DFT results

compound & space group & method & result \\
\hline
SrEuGe2N4 & I-4 & r2SCAN shifted to the HSE06 gap & long-wavelength limit of the optical refractive index n$_{∞}$ 2.26; high-frequency dielectric constant ε$_{∞}$ 5.09; optical constant n at 589 nm 2.35; static electronic birefringence 0.121; birefringence at a wavelength of 589 nm 0.138; direct absorption onset at α = 1 μm⁻¹ 3.01 eV \\
CaPdGa$_{2}$Al$_{4}$ & No. 123 & DFT-r2SCAN & nearest-neighbour Ga–Ga distance 2.45 Å; Pd–Al nearest-neighbor distance 2.55 Å; Ca–Ga nearest-neighbor distance 3.21 Å \\
CaAgGa$_{2}$ & No. 62 & DFT-r2SCAN & L* (CIELAB colour) 80; a* coordinate in CIELAB color space -3; b* value -3; chroma (C*$_{ab}$) 4 \\
LaMn2AmO6 & Pmc21 & r2SCAN+U & energy above the convex hull 13 meV atom⁻¹; mass per unit volume 8.02 g cm⁻³; formation energy per atom including spin-orbit coupling -2.873 eV atom⁻¹ \\
CuMg31O32 & Pm-3m & DFT-r2SCAN & density-of-states mass of conduction electrons 9.9 mₑ; effective density of states in the conduction band at 300 K 7.9e+20 cm⁻³; energy separation to the next conduction band of the same spin 3.26 eV; absolute energy difference between the majority- and minority-spin conduction band edges 3.25 eV; hole mass 38 mₑ; density of states effective mass of holes 7.8 mₑ \\
YScSn & No. 129 & DFT-r2SCAN & electronic density of states at the Fermi level N(E$_{F}$) 0.66 per eV per atom \\
CaPd$_{4}$Zn$_{2}$ & No. 69 & DFT-r2SCAN & unscreened free-electron (Drude) plasma energy 4.77 eV; lowest bare plasma energy over all polarisations 4.01 eV; lowest plasmon frequency 8.82 eV; −ε$_{1}$/ε$_{2}$ at 633 nm 0.34; fraction of incident sunlight absorbed by an opaque specimen 37 %; luminous transmittance T$_{lum}$ for a 10 nm thin film 26 % \\
Ti$_{2}$MoNi & No. 123 & DFT-r2SCAN & Ti–Ni nearest-neighbor distance 2.66 Å; Ti–Mo nearest-neighbor distance 2.67 Å \\